Calculated properties

We ran DD-RSH-CAM on Sr on Ge's site in Ge4Se3S in P-1 (an ordered alloy, on the 2i site with 1 S + 2 Se neighbours at a mean 2.53 Å) and found that its shortest Sr–S bond length, q = 0 is 2.97 Å and its strontium displacement from the lattice site in the 0 charge state is 0.53 Å.